First-principles data

* LiCu₂Cd(101̄0) slab (space group #194), 7.3 Å thin film: PBE work function 4.21 eV